DFT-PBEsol predicts that In2Al5P3Sb4 (R3m) has a C44 of 25.42 GPa, a polycrystalline Poisson's ratio ν (Hill average) of 0.289, a theoretical Vickers hardness (Hv, empirical model) of 4.350 GPa, a longitudinal sound velocity vl (polycrystalline) of 4.805 km/s, a shear sound speed (polycrystalline) of 2.618 km/s and a Debye temperature derived from elastic moduli of 291.1 K.

MACE-MPA-0 (machine-learned potential) gives YPdMgGe2 (I-4m2) a C44 of 38.25 GPa, a polycrystalline Poisson's ratio ν (Hill average) of 0.308, a longitudinal sound velocity vl (polycrystalline) of 4.718 km/s, a shear sound speed (polycrystalline) of 2.486 km/s and a Debye temperature derived from elastic moduli of 309.7 K.

PET-MAD-S 1.6 (machine-learned potential) predicts that Hf4AuSiC2 (P-6m2) has a C44 of 78.57 GPa, a polycrystalline Poisson's ratio ν (Hill average) of 0.295, a longitudinal sound velocity vl (polycrystalline) of 4.466 km/s, a shear sound speed (polycrystalline) of 2.408 km/s and a Debye temperature derived from elastic moduli of 318.2 K.

PET-MAD-S 1.6 (machine-learned potential) gives PdZrGe (P63mc, no. 186) a C44 of 69.86 GPa, a polycrystalline Poisson's ratio ν (Hill average) of 0.324, a longitudinal sound velocity vl (polycrystalline) of 5.005 km/s, a shear sound speed (polycrystalline) of 2.554 km/s and a Debye temperature derived from elastic moduli of 327.2 K.

PET-OMAD-S (machine-learned potential) predicts that Ti5Pd (P4/mmm) (remark: doubtful: it relaxed to a cell whose proportions differ from the given one's by over 8%) has a C44 of 64.51 GPa, a polycrystalline Poisson's ratio ν (Hill average) of 0.375, a longitudinal sound velocity vl (polycrystalline) of 5.098 km/s, a shear sound speed (polycrystalline) of 2.280 km/s and a Debye temperature derived from elastic moduli of 303.2 K.

PET-OMat-S (machine-learned potential) predicts that NbW2Ta3 (P4/mmm, no. 123) has a C44 of 41.25 GPa, a polycrystalline Poisson's ratio ν (Hill average) of 0.395, a longitudinal sound velocity vl (polycrystalline) of 4.157 km/s, a shear sound speed (polycrystalline) of 1.734 km/s and a Debye temperature derived from elastic moduli of 225.1 K.

PET-OMAD-S (machine-learned potential) predicts that Ca2SrTe3 (P-3m1, no. 164) has a C44 of 31.22 GPa, a polycrystalline Poisson's ratio ν (Hill average) of 0.225, a longitudinal sound velocity vl (polycrystalline) of 3.775 km/s, a shear sound speed (polycrystalline) of 2.248 km/s and a Debye temperature derived from elastic moduli of 231.7 K.

PET-MAD-S 1.6+D3(BJ) (machine-learned potential) gives InAsS4 (I-4) a C44 of 20.69 GPa, a polycrystalline Poisson's ratio ν (Hill average) of 0.278, a longitudinal sound velocity vl (polycrystalline) of 3.399 km/s, a shear sound speed (polycrystalline) of 1.885 km/s and a Debye temperature derived from elastic moduli of 212.4 K.

PET-MAD-S 1.6 (machine-learned potential) gives TlHg2LiSe4 (I-42m, no. 121) a C44 of 19.55 GPa, a highest Γ-point phonon frequency of the simulation cell of 326.8 cm-1, a polycrystalline Poisson's ratio ν (Hill average) of 0.347, a longitudinal sound velocity vl (polycrystalline) of 2.823 km/s, a shear sound speed (polycrystalline) of 1.367 km/s and a Debye temperature derived from elastic moduli of 149.6 K.

DFT-PBEsol gives YScPdCu (F-43m) a C44 of 27.85 GPa, an intraband plasma frequency ωp (isotropic average) of 5.393 eV, a (ρλ)_avg over directions of 9.154 10⁻¹⁶ Ω m², a polycrystalline Poisson's ratio ν (Hill average) of 0.366, a longitudinal sound velocity vl (polycrystalline) of 4.519 km/s and a shear sound speed (polycrystalline) of 2.077 km/s.

SevenNet-l3i5 (machine-learned potential) predicts that TaNi (P4/nmm, no. 129) has a C44 of 67.71 GPa, a polycrystalline Poisson's ratio ν (Hill average) of 0.412, a longitudinal sound velocity vl (polycrystalline) of 4.727 km/s, a shear sound speed (polycrystalline) of 1.829 km/s and a Debye temperature derived from elastic moduli of 253.5 K.

PET-OMAD-S (machine-learned potential) gives VTaCSi (P-3m1, no. 164) a C44 of 180.2 GPa, a polycrystalline Poisson's ratio ν (Hill average) of 0.271, a longitudinal sound velocity vl (polycrystalline) of 6.226 km/s, a shear sound speed (polycrystalline) of 3.492 km/s and a Debye temperature derived from elastic moduli of 501.2 K.